## spinel LiTi2O4
DFT-PBEsol results
density of states within about 0.4 eV of the Fermi energy: 0.336 states/eV per atom

## monoclinic AlTaN2O (No. 9), substitutional tungsten impurity at the tantalum site, 1 in 6
PBE0 results
calculated ε(lowest unoccupied) − ε(highest occupied): 2.396 eV
net magnetic moment of the simulation cell (spin only): 1 μB
highest spin moment of any atom: 0.272 μB

## pyrite-type ruthenium ditelluride, (001)-oriented surface, 9.6 Å film
DFT-PBEsol results
electron affinity (EA): 4.40 eV

## PtSSe, substitutional arsenic impurity at the sulfur site in a sheet, 12.5% As
DFT-PBEsol results
density of states within about 0.4 eV of the Fermi energy: 0.338 states/eV per atom

## Ag3Cu2AuIn2 (Pmm2)
PW91 results
density of states within about 0.4 eV of the Fermi energy: 0.284 states/eV per atom

## chalcopyrite-type zinc tin antimonide, (110)-oriented surface, 6.7 Å film
DFT (r2SCAN) results
electron work function: 4.75 eV

## InAlPAs (P3m1), (11-20) surface, 10.3 Å film
rev-vdW-DF2 results
valence band maximum below the vacuum level: 5.27 eV

## Hf2SSe3 (P3m1), As substituting for S, 1 in 4
PBE+D3(BJ) results
remark: doubtful
net magnetic moment of the simulation cell (spin only): 0.193 μB
highest spin moment of any atom: 0.036 μB

## Ga2AlAs3, thin (11-20)-oriented layer, about 8 Å thick ({110} on the underlying cubic axes), with Sb for the outermost As
HSE06@PBE results
electron affinity (EA): 3.79 eV

## rhombohedral GST-124 (GeSb2Te4) (No. 160), neutral antisite antimony on the germanium sublattice, 28-atom cell, from the pure elements
TPSS results
remark: doubtful: it includes the strain energy of another functional's geometry
formation enthalpy: 0.47 eV

## tetragonal ScMg2 (No. 141), substitutional indium impurity at the magnesium site (next to 7 Mg and 7 Sc), 12.5% In
DFT-PBE results
density of states within about 0.4 eV of the Fermi energy: 0.961 states/eV per atom

## orthorhombic InGaNAs (No. 26)
RPBE results
remark: doubtful: it includes the strain energy of another functional's geometry
mixing energy relative to In2NAs and Ga2NAs in the Pmc21 structure: 72 meV atom⁻¹

## rhombohedral In4PAs2Sb (No. 160), substitutional silicon impurity at the antimony site, 1 in 4
DFT-PBE results
remark: doubtful: it includes the strain energy of another functional's geometry
ΔE_sub: 0.78 eV

## ZrB2 (Cmmm)
DFT-PBE results
remark: doubtful
length of lattice vector c: 3.535 Å

## tetragonal RuCoSi2 (No. 123), (110)-oriented surface, 8.2 Å film
DFT-PBE results
density of states within about 0.2 eV of the Fermi energy: 0.425 states/eV per atom

## monoclinic GeSi2 (No. 12)
MS2 results
remark: doubtful: it includes the strain energy of another functional's geometry
heat of formation: 0.03 eV per atom

## W3S4Se2, 2D sheet
DFT (r2SCAN) results
remark: doubtful
valence band maximum below the vacuum level: 5.93 eV

## double perovskite strontium magnesium tungstate (No. 87), neutral antisite strontium on the magnesium sublattice, 40-atom cell
DFT (LDA) results
average outward displacement of the defect's nearest neighbors: 0.175 Å
maximum atomic displacement in the host lattice: 0.331 Å

## NiSi2 (Fm-3m), (111) surface, 15.6 Å film
DFT-PBEsol results
density of states within about 0.2 eV of the Fermi energy: 0.328 states/eV per atom

## orthorhombic CSi11 (No. 25)
AM05 results
cell volume per atom: 18.3 Å^3/atom

## Ti2GeSi3 (P2/c), (001) surface, 8.6 Å film
DFT-PBE results
remark: doubtful: it includes the strain energy of another functional's geometry
surface formation energy: 1.73 J/m²

## rhombohedral InAlPSb (No. 160), (11-20)-oriented surface, 4.3 Å film
PET-OMat-S (machine-learned potential) results
surface formation energy: 0.29 J/m²

## monoclinic HfTiSe2Te2 (No. 6), substitutional arsenic impurity at the tellurium site (next to 1 Hf and 2 Ti), 1 in 8
rev-vdW-DF2 results
ΔE_sub: 0.80 eV

## FeCoNi (I4mm)
DFT-PBE results
lattice parameter a: 2.490 Å
length of lattice vector c: 10.83 Å
crystal density: 8.580 g/cm³
mean nearest-neighbour (NN) spacing: 2.487 Å
minimum interatomic distance: 2.485 Å